intermediate formed when MoF₅ undergoes gas-phase ligand exchange with BH₃ to yield MoHF₄ and BH₂F, doublet, with both the old and the new bonds / ωB97X-V / length of the additional Mo-B bond between the two reactants: 2.54 angstrom / MBO(Mo–B) for the additional bond between reactants 1 and 2: 0.24 / overall charge on the first reactant's atoms by Hirshfeld (stockholder) partitioning: 0.14 e / α minus β electron population on the first reactant's atoms: 0.98